First-principles data

At the r2SCAN+rVV10 and r2SCAN level, Tl3NbS4 (space group I-43m) shows a strongest IR peak position of 420 cm-1, an IR intensity of the most intense mode of 1345 km/mol, a summed IR intensity ΣI_IR of 2281 km/mol and a maximum polar-mode LO frequency ω_LO of 438 cm-1.
At the r2SCAN and r2SCAN+rVV10 level, Mg₃In₂Se₆ (space group R3) shows an ε(0) of 8.5.